Simulation summary

compound	space group	case	method	remark	result
MgBe$_{2}$S$_{3}$	Cc	-	r2SCAN+rVV10	-	bulk modulus B$_{0}$ 81 GPa
CaZrO2	P63/mmc	-	r²SCAN	-	E$_{form}$ -2.97 eV per atom
Cu$_{3}$Hg$_{2}$Ga$_{3}$Sn$_{4}$Se$_{16}$	P$\bar{4}$	-	r²SCAN	-	computed lowest direct bandgap 0.49 eV
BaAgScTe$_{3}$	Pnma	temperature: 300	derived from AMSET without the carriers' screening of phonons (r2SCAN's bands fitted to HSE06's, with spin-orbit coupling), and from the phonons' Boltzmann equation (r2SCAN)	-	peak n-type ZT at 600 K with the lattice thermal conductivity scaled from 300 K 0.37
NiW2O6	P42/mnm	temperature: 300	r2SCAN+U	-	four-phonon scattering fraction for heat-carrying modes at 300 K from the Boltzmann transport equation with r2SCAN+U 4.6 %; Λ$_{50}$ (r2SCAN+U phonon BTE, 300 K) 41.9 nm
Sr$_{6}$Ni$_{5}$O$_{15}$	R$\bar{3}$	-	r2SCAN+U	-	E$_{form}$ -2.01 eV per atom
Sr3La2Ge2S4	R-3m	-	r2SCAN+rVV10, from the optical spectrum	-	free-carrier plasma energy 2.57 eV
Ba5Ta4O15	P-3m1	-	r2SCAN with the gap of HSE06, with independent particles	-	extinction coefficient κ of the film at a wavelength of 193 nm 0.64; Re(ñ) of the film at 193 nm 2.65
Li$_{3}$AuZnGaAs$_{3}$	C222$_{1}$	-	r²SCAN	-	shear modulus 41 GPa; E-modulus 102 GPa
ZnGa$_{2}$SiAs$_{4}$	I$\bar{4}$2m	carriers: electrons	a thermal average over PBEsol's bands (fitted to HSE06's, with spin-orbit coupling)	-	HSE06 conductivity effective mass of electrons 0.162 m_0
La3ThSi8	P6/mmm	-	r²SCAN	-	E$_{form}$ -0.66 eV per atom
α-NF$_{3}$	-	-	r2SCAN+rVV10	-	density 2.28 g cm⁻³; E$_{hull}$ (compound itself excluded from the hull) -490 meV per atom; atomization energy per atom 2.40 eV per atom
KCu$_{4}$Te$_{2}$S	P4/mmm	-	GGA-PBEsol	-	magnetic moment 0.00 μB per atom
CuTaMoO$_{6}$	P2$_{1}$	-	r²SCAN	without LO-TO splitting	highest-frequency Γ mode without LO–TO splitting 923 1/cm
Cu$_{9}$Sc$_{5}$Se$_{12}$	P31m	-	r2SCAN+rVV10	-	E$_{form}$ -0.99 eV per atom
CaLa$_{3}$Rh$_{4}$O$_{14}$	R$\bar{3}$m	-	r²SCAN	-	V/N 12.7 Å3/atom
RbErMgCl$_{6}$	P312	-	r2SCAN+rVV10	-	V/N 30.1 Å3/atom
ZrTeSe$_{2}$	Pm	-	r2SCAN+rVV10	-	magnetic moment 0.00 μB per atom
A15 Mo$_{3}$Ir	-	-	r²SCAN	-	density 13.00 g cm⁻³; E$_{hull}$ (compound itself excluded from the hull) 72 meV per atom; atomization energy per atom 6.08 eV per atom; electronic density of states at the Fermi level N(E$_{F}$) 1.09 per eV per atom
Sc$_{2}$MoO$_{6}$	P2/c	-	r2SCAN+U	-	E$_{form}$ -3.06 eV per atom
LiVS$_{2}$	P6$_{3}$/mmc	-	r2SCAN+rVV10, with PBEsol+U's ε∞	-	ε$_{s}$ 20.4
Pb$_{2}$S$_{3}$	C2/m	(1 0 $\bar{1}$) surface	r2SCAN+rVV10	-	surface energy 0.34 J m⁻²
Mg$_{3}$BeGa$_{4}$Mo$_{3}$O$_{16}$	P6$_{3}$mc	spin-unpolarized	HSE	-	computed band gap 3.15 eV
Ta$_{4}$C$_{3}$	R3m	(10$\bar{1}$1) surface	r²SCAN	-	surface energy 2.70 J m⁻²
TiS$_{3}$	P2$_{1}$/m	-	rev-vdW-DF2	-	E$_{form}$ -1.09 eV per atom
BeAl$_{2}$SiN$_{4}$	I$\bar{4}$	-	r2SCAN+rVV10	-	density 3.27 g cm⁻³; E$_{hull}$ (compound itself excluded from the hull) 39 meV per atom; atomization energy per atom 5.95 eV per atom
Ba4TiTa3O12	P4/mmm	-	r²SCAN	-	max. atomic moment 0.39 μ_B; saturation magnetisation μ_0M_s 0.03 T; absolute spin polarisation at the Fermi level 18 %
Zn$_{4}$Ge$_{3}$Se$_{10}$	I$\bar{4}$2d	-	HSE	-	computed lowest direct bandgap 2.12 eV
Ag$_{2}$In$_{2}$Mo$_{9}$Se$_{11}$	C2/c	-	HSE	-	E$_{form}$ -0.54 eV per atom
Cu$_{3}$Ge	P6$_{3}$cm	-	r²SCAN	-	ρ$_{ph}$(300 K) along the best-conducting direction (r2SCAN, SOC-corrected where applicable) 16.64 micro-ohm cm
FeSbO$_{3}$	Pnma	-	r2SCAN+U	-	bulk modulus B$_{0}$ 154 GPa
As2Te	P-3m1	-	r2SCAN, from the Fermi surface	-	r2SCAN mean plasma frequency ω$_{p}$ 10.71 eV